First-principles data

gaseous Ti(NMe2)2(OSiH3), name: bis(dimethylamido)(siloxo)titanium by ωB97M-V//ωB97X-D3(BJ) (remark: not checked against measurements) → adiabatic ionization potential 6.22 eV
gaseous SbH2(NHtBu), name: (tert-butylamido)dihydridoantimony by B2GP-PLYP-D3(BJ)//ωB97X-D3(BJ) (remark: not checked against measurements; the ion is at best metastable) → adiabatic ionization potential 7.78 eV, AEA -0.34 eV, E(neutral) − E(anion) at the anion's equilibrium geometry 0.82 eV
gaseous MoCl4(NMe2), name: tetrachloro(dimethylamido)molybdenum by r2SCAN-D4//ωB97X-D3(BJ) (remark: not checked against measurements; the ion is at best metastable) → adiabatic ionization potential 8.03 eV
gaseous TeMe(NHtBu), name: (tert-butylamido)(methyl)tellurium by CCSD(T)//ωB97X-D3(BJ) (remark: not checked against measurements; the ion is at best metastable) → adiabatic ionization potential 7.21 eV
gaseous HfF4(CO), name: carbonyltetrafluorohafnium by CCSD(T)//ωB97X-D3(BJ) (remark: not checked against measurements; DFT may falsely share the charge between the ion's pieces) → IE_ad (cation made up of loosely associated fragments) 12.49 eV
gaseous SeCl(NEt2), name: chloro(diethylamido)selenium by PBE0-D3(BJ)//ωB97X-D3(BJ) (remark: not checked against measurements; the ion is at best metastable) → adiabatic ionization potential 7.80 eV
gaseous AsCl2(NiPr2), name: dichloro(diisopropylamino)arsine by PBE0-D3(BJ)//ωB97X-D3(BJ) (remark: not checked against measurements; the ion is at best metastable) → adiabatic ionization potential 7.84 eV
gaseous Hf(vinyl)(NMe2)2, name: bis(dimethylamido)(vinyl)hafnium by ωB97M-V//ωB97X-D3(BJ) (remark: not checked against measurements) → adiabatic ionization potential 5.39 eV
gaseous PMe(NiPr2), name: (diisopropylamido)(methyl)phosphorus by ωB97M-V//ωB97X-D3(BJ) (remark: not checked against measurements) → adiabatic ionization potential 5.84 eV
gaseous CoCl2(SMe2), name: dichloro(dimethyl sulfide)cobalt by CCSD(T)//ωB97X-D3(BJ) (remark: not checked against measurements; a ground state's spin is unsure) → adiabatic ionization potential 8.91 eV
gaseous Mn(Me-amd), name: (N,N'-dimethylacetamidinato)manganese by ωB97M-V//ωB97X-D3(BJ) (remark: not checked against measurements) → adiabatic ionization potential 5.87 eV
gaseous CoF(iPr-amd), name: (N,N'-diisopropylacetamidinato)fluorocobalt by ωB97M-V//ωB97X-D3(BJ) (remark: not checked against measurements; a ground state's spin is unsure) → adiabatic ionization potential 7.62 eV
gaseous NbCl4(SMe2), name: tetrachloro(dimethyl sulfide)niobium by ωB97M-V//ωB97X-D3(BJ) (remark: not checked against measurements) → adiabatic ionization potential 7.42 eV
gaseous AlCl(NMe2)2, name: chlorobis(dimethylamido)aluminium by CCSD(T)//ωB97X-D3(BJ) (remark: not checked against measurements) → adiabatic ionization potential 8.01 eV, AEA 0.22 eV, E(neutral) − E(anion) at the anion's equilibrium geometry 1.45 eV
gaseous P(OtBu)2, name: bis(tert-butoxo)phosphorus by ωB97M-V//ωB97X-D3(BJ) (remark: not checked against measurements) → adiabatic ionization potential 5.72 eV
gaseous Fe(CO)3(py), name: tricarbonyl(pyridine)iron by B2GP-PLYP-D3(BJ)//ωB97X-D3(BJ) (remark: not checked against measurements; spin-contaminated; a ground state's spin is unsure) → adiabatic ionization potential 6.01 eV
gaseous Cu(acac)(thf), name: (acetylacetonato)(tetrahydrofuran)copper by PBE0-D3(BJ)//ωB97X-D3(BJ) (remark: not checked against measurements) → adiabatic ionization potential 6.13 eV
gaseous Te(NEtMe)2, name: bis(ethylmethylamido)tellurium by PBE0-D3(BJ)//ωB97X-D3(BJ) (remark: not checked against measurements; the ion is at best metastable) → adiabatic ionization potential 6.82 eV